DFT results

We ran ωB97X-D3(BJ) on a ligand-transfer intermediate in the gas-phase reaction WH$_3$F$_3$ + BH$_3$ → WH$_4$F$_2$ + BH$_2$F (singlet, with both the old and the new bonds) and found that its separation of the boron and fluorine atoms between which the reaction forms a bond is 1.53 Å and its Mayer bond order (MBO) of the B–F bond created during the reaction is 0.64.